Simulation summary

transition state of the gas-phase ligand metathesis of BBr3 with Al(C2H5)3 yielding BBr2CH2CH3 and Al(C2H5)2Br, on the S = 0 spin surface
functional: ωB97X-D3(BJ)
Al-Br distance (forming bond): 2.64 Å
BO_Mayer(Al–Br) of the forming bond: 0.33

the gas-phase ligand exchange MoO2(CH3)Br + Al(CH3)3 → MoO2(CH3)2 + Al(CH3)2Br
functional: ωB97X-D3(BJ)
d(Al–Br) of the new bond in the second product: 2.27 Å
Al–Br Mayer bond order in the second product (new bond): 1.12
Hirshfeld atomic charge of Al in the second reaction product: 0.55 e